Compound, Space group, System, Theory, Result
Au₃TaTe₄, P-42m, -, GGA-PBEsol, V/N 27 A^3/atom
Ag₃Cu₅, P2/m, -, EAM (force field), V/N 14 A^3/atom
CdZrN₂, I4₁/amd, -, GGA-PBEsol, wavenumber of the lowest-lying optical phonon at the Brillouin zone centre (negative if imaginary) -57.99 1/cm; mean high-frequency relative permittivity 10.75; isotropically averaged refractive index n(λ → ∞) 3.279
WPd₂Pt, I4/mmm, under biaxial strain of +4.5% in the (001) plane, WC, density of electronic states g(E) within roughly 0.2 eV on either side of the Fermi level 0.784 states/eV per atom; average Fermi velocity 3.662 10⁵ m/s
Fe6AlGaB, P-6, spins ferromagnetic, GGA-PBEsol, magnetic moment 1.3 Bohr magnetons per atom
Sc₅Cu₄Al, P4/mmm, +4.5% axial strain in the [100] direction, SG4, "density of electronic states g(E) within roughly 0.2 eV on either side of the Fermi level 0.722 states/eV per atom; strain-induced change in total energy 7.842 meV atom⁻¹; uniaxial stress (+ tensile, − compressive) 3.143 GPa"
SbSe₂, C2/m, initially C2/m, rev-vdW-DF2, formation energy -0.2 eV atom⁻¹
TiPdGe, Pnma, under 10 GPa pressure, vdW-DF-C09, density of electronic states g(E) within roughly 0.4 eV on either side of the Fermi level 0.428 states/eV per atom
Pd₂CuIn, P4/mmm, under biaxial strain of +2% in the (110) plane, r²SCAN, ε⊥ (normal to the (110) plane) -1.679 %
Ta₂MoOs, Fm-3m, -, MN15-L, density of electronic states g(E) within roughly 0.2 eV on either side of the Fermi level 0.266 states/eV per atom; average Fermi velocity 5.118 10⁵ m/s
SbCl5, P63/mmc, -, HSE06+D3, computed VBM–CBM gap 3.2 eV
KAlSe2O8, P-3m1, at 8 GPa, GLLB-SC, electron effective mass m* 0.57 m_e